Calculated properties

When a neutral vacancy on the Pt sublattice in Pt2Bi5 (C2/c) (Pt-rich) is calculated with r²SCAN+rVV10, the defect formation energy is 1.55 eV.

When a neutral O vacancy in K8HfNb7O24 (R3m) (O-rich) is calculated with r²SCAN, the defect formation energy is 0.06 eV.